Computed values

With DFT-r2SCAN, we obtain for tetragonal La2PdAu3Al4 in P-4m2 a hyperbolic bandwidth of 0.00 eV and a mean imaginary part of the interband dielectric function from 800 to 2500 nm of 36. Calculations on Mg8RuCu2 in Immm with DFT-r2SCAN yield a hyperbolic bandwidth of 0.00 eV and a mean imaginary part of the interband dielectric function from 800 to 2500 nm of 44.